DFT-PBEsol gives tetragonal Ca₂ScTaO₆ (space group P4/mmm) a VRH shear modulus G of 91.66 GPa, a Hill Young's modulus E_H of 232.6 GPa, an elastic stiffness c11 of 275.1 GPa, an elastic stiffness c12 of 141.2 GPa and an elastic stiffness c13 of 76.90 GPa. GFN1-xTB (tight binding) gives trigonal Pb₅CdSe₃Te₃ (space group P3m1) a VRH shear modulus G of 24.72 GPa, a Hill Young's modulus E_H of 66.78 GPa, an elastic stiffness c11 of 106.9 GPa, an elastic stiffness c12 of 52.05 GPa, an elastic stiffness c13 of 64.31 GPa and an elastic stiffness c33 of 94.52 GPa.